| crystal | symmetry | case | method | remark | result |
|---|---|---|---|---|---|
| diamond cubic Si | Fd-3m | Se on Si's site next to a vacancy of Si, charge +1, spin 1/2, about Cs symmetry, nucleus: Si with 4 Si at 2.36 Å, 3.81 Å from the atom with the most spin | HSE06 hybrid DFT | - | net spin on the atom (in its Voronoi cell) 0.036 electrons; net s spin on the atom (in its PAW sphere) 0.003 electrons; net p spin on the atom (in its PAW sphere) 0.014 electrons; net d spin on the atom (in its PAW sphere) 0.001 electrons |
| 3C-SiC | F-43m | interstitial N, 3C polytype, charge +2, spin 1/2, about C2v symmetry, nucleus: Si with 4 C at 1.84 to 1.89 Å, 2.65 Å from the atom with the most spin, mean of 2 alike | r2SCAN on HSE06 geometries | - | net spin on the atom (in its Voronoi cell) 0.058 electrons |
| monoclinic HfO2 | P21/c | As_O, charge +2, spin 1/2, on the O site with 3 Hf at a mean 2.08 Å, about C1 symmetry, nucleus: Hf with 6 O at 2.02 to 2.29 Å and 1 As at 2.83 Å, 2.83 Å from the atom with the most spin | HSE06 hybrid DFT | this charge is never the stable one | net spin on the atom (in its Voronoi cell) 0.096 electrons; net s spin on the atom (in its PAW sphere) 0.002 electrons; net p spin on the atom (in its PAW sphere) 0.005 electrons; net d spin on the atom (in its PAW sphere) 0.050 electrons |
| beta-Si3N4 | P63/m | Zn on Si's site, charge 0, spin 1, about Cs symmetry, nucleus: Zn with 4 N at 1.89 to 1.99 Å, part of the defect, 1.95 Å from the atom with the most spin | PBEsol on HSE06 geometries | - | net spin on the atom (in its Voronoi cell) 0.042 electrons |